According to r²SCAN, an O atom (bonded to 2 In, 1 Ga and 1 Zn; 2.84 Å from the defect) at an O vacancy holding two H (charge +2; as one H on metal and a hydroxyl; the missing O was bonded to 1 In, 1 Ga and 1 Zn; nearest metals Zn at 1.9 Å, In at 2.1 Å, Ga at 2.7 Å, Zn at 3.4 Å and Zn at 3.4 Å) in low-density amorphous structure of InGaZnO₄ at 5.53 grams per cubic centimetre (remark: not checked against measurements; a learned potential made the glass; without the cell's charged background, about 0.2 eV higher per unit of positive charge; with the core hole its sign may differ) has a ΔEB(O 1s, initial state) with respect to the pristine-film O average of 0.39 eV and an O 1s binding energy shift in the initial-state approximation, relative to the same atom without the defect of 0.11 eV.
According to transition-state theory on r2SCAN+rVV10, the reaction O-H* + HfCl4 → O-HfCl3* + HCl at a full inhibitor layer of 1,2,4-triazole (bound by triazole + OH* → C2H2N3* + H2O; 3.4 per nm²) on amorphous SiO2 with 4.1 OH per nm² (1.45 nm² cell, gas at 10 Pa) (remark: not checked against measurements; one patch of a glass that a learned potential made; the slab has a lower form; with estimated vibrations) has a log10 of the net rate per site in s⁻¹ at 150 °C, ignoring competing reactions of -15.6, a log10 of the net rate per site in s⁻¹ at 250 °C, ignoring competing reactions of -10.2 and a log10 of the net rate per site in s⁻¹ at 350 °C, ignoring competing reactions of -7.5.
At the harmonic transition-state theory on optB88-vdW//rev-vdW-DF2 level, the reaction Ru(C6H6)(chd)* + O* → Ru(chd)* + cyclo[CH(O)CHCHCHCHCH]* on Ru(0001) (chd: 1,3-cyclohexadiene) (remark: the same calculation in rev-vdW-DF2 missed its lab check on barriers; the path may rise further; only an estimate, as no saddle converged) shows a log10 of the forward reaction rate per site in s⁻¹ at unit coverages and 200 °C of 0.7, a log10 of the forward reaction rate per site in s⁻¹ at unit coverages and 300 °C of 2.7, a log10 of the forward reaction rate per site in s⁻¹ at unit coverages and 400 °C of 4.2 and a log₁₀(k_−1/s⁻¹), reverse step, per site with θ = 1 for each reacting adsorbate, T = 300 °C of -7.0.
At the ωB97X-D3(BJ) level, gaseous SiFI2 (name: fluorodiiodosilyl radical) shows a Si–F distance of 1.600 Å, a centre-to-ligand Si–I distance of 2.414 Å, a F-Si-I bond angle of 108 deg and an angle I-Si-I of 112 deg.